DFT results

SrSn$_{2}$Br$_{6}$·5H$_{2}$O (space group C2/c, #15) / r2SCAN+rVV10 / distance to the convex hull: 8 meV per atom / E$_{coh}$ per atom: 3.50 eV per atom / theoretical density: 3.76 g/cm3 / energy of formation including the spin-orbit interaction: -1.190 eV per atom
RbNa$_{2}$YI$_{6}$ (space group C2, #5) / r2SCAN+rVV10 / distance to the convex hull: 43 meV per atom / E$_{coh}$ per atom: 3.16 eV per atom / theoretical density: 4.00 g/cm3 / energy of formation including the spin-orbit interaction: -1.533 eV per atom
Ca$_{7}$SiN$_{6}$ (space group Pbcn, #60) / DFT (r2SCAN) / distance to the convex hull: 0.0 meV per atom / E$_{coh}$ per atom: 4.59 eV per atom / theoretical density: 3.07 g/cm3
MnFe3V2(PO4)6 (space group P1) / r2SCAN+U / distance to the convex hull: 54 meV per atom / theoretical density: 3.48 g/cm3